formula; symmetry; system; method; remark; result
polar orthorhombic (Pca21) Hf0.25Zr0.75O2 with Ce on 3.12% of the cation sites; -; stress-free, one quasi-random Zr24Hf7CeO64 cell; DFT (r2SCAN); -; "εr^S (static, mean) 25.5; clamped static relative permittivity along a (long axis) 21.8; ε22(0), electronic plus ionic, at fixed strain 27.5; εc at fixed strain (static, polar axis) 27.1"
gas-phase reaction Al(CH3CH(CH2)CH3)2(CH3) → AlH(CH3CH(CH2)CH3)(CH3) + CH3C(CH2)CH3; -; -; r2SCAN+rVV10//PBE0-D3(BJ); "the same calculation in ωB97M-V missed its lab check on main-group barriers; the saddle lies below the separated products"; Eyring activation enthalpy at 298 K (single step) 84.9 kJ/mol
amorphous SiO2 surface at a coverage of 4.1 OH per nm²; -; "C atom (in C6H16NSi; bonded to 3 H and C; one of 4 alike) of reacted SiH3(NiPr2) (split into C6H16NSi (on O) and H (on Si)), at a coverage of 0.69/nm²"; HSE06 ΔSCF on r2SCAN+rVV10 geometries; "its lab check passed, but had no case like this; one small patch, and a learned potential made the glass; the surface is metastable, as it has a lower form; other products may be lower"; C 1s binding energy (referenced to the vacuum level of the adsorbate-free surface, calibrated to one measured line) 290.16 eV
the gas-phase dissociative electron attachment e⁻ + BH(NH3) → B(NH3) + H⁻; -; -; r2SCAN-D4//ωB97X-D3(BJ); "not checked against measurements; a ground state's spin is unsure"; thermochemical reaction threshold ΔE(0 K) 3.02 eV
gaseous GaF2; -; name: gallium difluoride; binary-encounter-Bethe (BEB) theory on Hartree-Fock orbitals with an ωB97M-V threshold; -; total electron ionization (EI) cross-section maximum 4.60 Å²
a-Si3N4 with 4.3 NH2/nm² and 4.3 NH/nm²; -; "Hf(NO3)4 adsorbed on a full inhibitor layer of acetylacetone (enol) (bound by Hacac + NH2* → C5H7O2* + NH3; 3.4 per nm²), surface cell area 1.16 nm², p = 10 Pa"; transition-state theory on optB88-vdW//r2SCAN+rVV10; "not checked against measurements; one patch of a glass that a learned potential made; the slab has a lower form; with estimated vibrations"; lg θeq for molecular adsorption at 250 °C, with no reactions considered -1.0
Si; -; oxygen-indium pair (O_i–In_Si), charge 0, spin 1/2, about Cs symmetry, nucleus: Si with 4 Si at 2.35 to 2.36 Å, 7.47 Å from the atom with the most spin; DD-PBE0 on HSE06 geometries; the isotropic part lacks core polarization; "Fermi-contact hyperfine coupling a for silicon-29 -22.2 MHz; A_dip(²⁹Si) (A∥ = A_iso + 2A_dip) -3.52 MHz"
pristine W(110); -; ordered monolayer of the thiol C11H24OS (R-SH → RS* + ½ H2, R = 11-hydroxyundecyl), molecules packed at 4.04 per nm², 2 to a cell; optB88-vdW on rev-vdW-DF2 geometries; not checked against measurements; ΔE_rxn per molecule (vs uncoated surface + gas, negative if favourable) -3.63 eV
gaseous Te(NMe2)(OH); -; name: (dimethylamido)(hydroxo)tellurium; ωB97X-D3(BJ); -; "Hirshfeld charge on Te 0.27 e; Hirshfeld charge on the NMe2 ligand -0.10 e; Hirshfeld charge on the OH ligand -0.18 e"
single Cu adatom at a B-type step on Cu(111) with 50% Mg in the edge row, at every other site; -; -; transition-state theory on RPBE with r2SCAN+rVV10's prefactor; "the same calculation in r2SCAN+rVV10 missed its lab check on barriers; the adatom is metastable, as it's lower once it enters or rearranges the surface; the added element's arrangement is assumed"; "hop frequency per pathway along the bottom of the step at 25 °C 120000 s⁻¹; hop frequency per pathway along the bottom of the step at 100 °C 3.5e+06 s⁻¹; hop frequency per pathway along the bottom of the step at 250 °C 1.7e+08 s⁻¹; hop frequency per pathway along the bottom of the step at 400 °C 1.4e+09 s⁻¹"
gas-phase negative ion formation via e⁻ + C2H → CH + C⁻; -; parent molecule: ethynyl radical; ωB97M-V//ωB97X-D3(BJ); not checked against measurements; thermochemical reaction threshold ΔE(0 K) 6.13 eV
wurtzite ZnO; P63mc; interstitial N; r2SCAN with HSE06 band edges; a lower state may be missing; "most positive thermodynamically stable charge state 1 e; lowest stable defect charge state 0.00 e"
ZrO2 (polar orthorhombic Pca2₁) doped with Bi on 12.5% of the cation sublattice and charge-balanced by vacancies on 3.12% of O sites; -; zero stress, one Zr28Bi4O62 SQS supercell, coherent switching, oxygen moving across the cation planes, Pbcm pathway; DFT (r2SCAN); "the same calculation in r2SCAN+rVV10 missed its lab check; real films switch at far lower fields"; "Ec,int from the path's maximum slope, forward direction 15.4 MV/cm; intrinsic Ec from the steepest slope of the path (backward) 13.3 MV/cm"
4H-SiC; -; fluorine-boron pair (F_i–B_C), 4H polytype, charge +1, spin 1/2, on the quasi-cubic site of C, about Cs symmetry, nucleus: Si with 3 C at 1.84 to 1.87 Å and 1 B at 2.08 Å, 2.08 Å from the atom with the most spin; DD-PBE0 on HSE06 geometries; -; spin density integrated over the atom's Voronoi cell 0.141 electrons
W(110)/a-Al2O3/W(110) MIM structure with 6.2 added oxygen atoms per nm²; -; "W atom (bonded to 2 O at 2.03 to 2.17 Å and 8 W at 2.62 to 3.20 Å; 4.6 Å from the defect's centre; in the electrode's outer plane) at Cl on O's site (1.8 Å into the amorphous Al2O3 from the electrode's outer plane) in a stack"; r2SCAN ΔSCF; "atoms' shifts narrowly missed their lab check; one small model of the interface; the stack has a lower, rebuilt form; includes a wider rearrangement of the stack; atoms move off their sites"; W 4f CLS vs. the same atom with the defect absent -0.56 eV
the reaction SiFI* → SiF* + I* on Si-terminated C49-TiSi2(021) (axes a < c < b); -; -; r2SCAN+rVV10//rev-vdW-DF2; not checked against measurements; energy of reaction with all species adsorbed separately -0.78 eV
gas-phase negative ion formation via e⁻ + TiFCl3 → TiFCl2 + Cl⁻; -; -; ωB97M-V//ωB97X-D3(BJ); "not checked against measurements; unsure, as CCSD(T) disagrees"; thermochemical reaction threshold ΔE(0 K) 0.08 eV
Ga-doped tetragonal (P42/nmc) ZrO2 with Ga on 6.25% of cation sites and compensating vacancies on 1.56% of O sites; -; epitaxially strained to the (111) plane of the polar phase at -3% biaxial strain, in its own lowest-energy orientation, single Zr30Ga2O63 SQS; DFT-PBEsol; "the same calculation in r2SCAN+rVV10 missed its lab check; the tetragonal cell is distorted, and is tetragonal only on average"; "εr^S (static, mean) 34.8; static ε^S33 in the film frame, fourfold axis at ~55° to the film normal 42.1; minimum principal static dielectric constant (clamped, constant strain) 19.6; second-largest principal static permittivity at constant strain 34.2; largest eigenvalue of the static dielectric tensor at fixed strain 50.6"
amorphous Ga-Zn oxide (Ga:Zn = 5:1); -; "O atom (neighbours Ga at 1.81 Å (which has 4 O), Ga at 1.84 Å (4 O), Ga at 2.12 Å (5 O); H at 2.09 Å; 2.09 Å from the defect) at interstitial H (charge 0; as H on metal; nearest metals Ga at 2.0 Å, Ga at 2.1 Å, Ga at 2.3 Å, Ga at 2.5 Å and Ga at 3.0 Å)"; DFT (r2SCAN); "a learned potential made the glass; this form is never the stable one in HSE06"; "l = 0 component of the spin population in the atom's PAW augmentation sphere 0.006 electrons; on-site p spin magnetisation within the PAW radius 0.128 electrons"
wurtzite AlN with Zn on 16.7% of the cation sites and Ti on 16.7% of the cation sites; -; (0001) film at +1% biaxial strain, one quasi-random Al32Zn8Ti8N48 cell; DFT (LDA); not checked against measurements; longitudinal sound velocity v33^D 8.64 km s⁻¹
interstitial carbon in the asymmetric Σ75 52.2° grain boundary (3 -4 0)/(2 -11 10) of body-centred cubic molybdenum; -; ML-potential energy ranking 72 of 140 (1 = lowest energy), solute loading 0.67 atoms per nm²; DFT (r2SCAN); -; "smallest distance between an carbon atom and any molybdenum atom 2.00 angstrom; QTAIM (Bader) atomic charge of the C solute -1.56 e; V_Vor of solute C 10.3 Å3"
amorphous Ga-Zn oxide (Ga:Zn = 2:1); -; "Ga atom (bonded to 4 O; 3.33 Å from the defect) at an O vacancy holding one H (charge -1; as H on metal; the missing O was bonded to 2 Ga and 1 Zn; nearest metals Ga at 1.3 Å, Ga at 2.0 Å, Zn at 2.1 Å, Ga at 3.1 Å and Ga at 3.3 Å)"; DFT (r2SCAN); "such values missed their lab check; a learned potential made the glass; metals trap two of the electrons, and in HSE06 such forms are almost never as stable as charge +1"; "quadrupole interaction constant C_Q of the ⁷¹Ga nucleus -17.5 MHz; EFG asymmetry parameter η 0.71"
gaseous AlBr3(OMe2); -; name: tribromo(dimethyl ether)aluminium; ωB97X-D3(BJ); -; largest bromine–aluminum–oxygen bond angle 104 °
gaseous Al(SiH3)2⁻; -; singlet, anion of: bis(silyl)aluminium; ωB97X-D3(BJ); -; "Hirshfeld charge on Al -0.22 e; Hirshfeld charge on each silyl ligand -0.39 e"
gas-phase abstraction Ru(PhEt)(chd) + H → Ru(cyclo[C(CHCH3)CHCHCHCHCH])(chd) + H2; -; PhEt: ethylbenzene, chd: 1,3-cyclohexadiene; ωB97X-D3(BJ); -; "reacting C-H bond length in reactant 1 1.10 angstrom; Mayer bond order of the reacting C-H bond in the first reactant 0.94; Hirshfeld atomic charge on ruthenium in reactant 1 0.32 e; Hirshfeld atomic charge of the carbon at the reaction centre in the first reactant -0.07 e"
TaPt2; No. 63; r²SCAN geometry, cell setting with c < b < a; DFT-PBEsol; -; "ballistic conductance per unit area across the (001) plane 0.537 ×10¹⁵ S/m²; ballistic conductance per unit area across the (100) plane 0.420 ×10¹⁵ S/m²; ballistic conductance per unit area across the (010) plane 0.488 ×10¹⁵ S/m²; ballistic conductance per unit area across the (110) plane 0.484 ×10¹⁵ S/m²; ballistic conductance per unit area across the (101) plane 0.520 ×10¹⁵ S/m²; ballistic conductance per unit area across the (011) plane 0.481 ×10¹⁵ S/m²"
amorphous 1:1:4 indium-gallium-zinc oxide; -; "O atom (bonded to 1 In, 1 Ga and 2 Zn; 2.92 Å from the defect) at an O vacancy holding one H (charge +1; as H on metal; the missing O was bonded to 1 Ga and 2 Zn; nearest metals Ga at 1.7 Å, Zn at 1.9 Å, Zn at 2.9 Å, Ga at 3.4 Å and Zn at 3.4 Å)"; DFT (r2SCAN); "not checked against measurements; a learned potential made the glass; without the cell's charged background, about 0.2 eV higher per unit of positive charge; with the core hole its sign may differ"; "O 1s binding energy shift in the initial-state approximation, relative to the O mean in the pristine film 0.99 eV; defect-induced initial-state shift in the O 1s binding energy of the same atom 0.25 eV"
Mo adatom on Al-terminated A15 Mo3Al(110); -; ideal surface with the energetically preferred termination; RPBE; "not checked against measurements; uses lower magnetic states in which it wasn't relaxed; this ideal face wouldn't be stable in equilibrium"; effective formation energy at 300 °C relative to the stoichiometric bulk crystal 0.90 eV
AsH3/h-BN (freestanding monolayer); -; molecularly adsorbed at 0.74 per nm²; r2SCAN+rVV10; not checked against measurements; adsorption energy (negative if bound) -0.20 eV
monoclinic Ga2O3; -; manganese replacing gallium (Mn_Ga), charge +1, spin 3/2, on the Ga site with 6 O at a mean 2.00 Å, about Cs symmetry, nucleus: O with 2 Ga at 1.87 Å and 1 Mn at 1.89 Å, 1.89 Å from the atom with the most spin; DD-PBE0 on HSE06 geometries; -; "¹⁷O A_iso 1.37 MHz; A_dip(¹⁷O) (A∥ = A_iso + 2A_dip) 2.76 MHz; ¹⁷O quadrupolar coupling constant CQ 7.00 MHz; spin density integrated over the atom's Voronoi cell 0.020 electrons"
the gas-phase ion-pair formation e⁻ + AlCl3(SMe2) → AlCl2(SMe2)⁺ + Cl⁻ + e⁻; -; -; CCSD(T)//ωB97X-D3(BJ); not checked against measurements; thermochemical reaction threshold ΔE(0 K) 7.73 eV
gas-phase dissociation GeH2(iPr)⁻ → GeH(iPr) + H⁻; -; -; ωB97M-V//ωB97X-D3(BJ); not checked against measurements; ΔE_diss(0 K) 3.10 eV